DFT results

Formula & Space group & System & Functional & Band gap calculated using HSE06 with 35% Hartree–Fock exchange [eV] \\
\hline
MnGeO4 & I4_1md, #109 & share: 35 & HSE06 with 35% exact exchange & 3.05 \\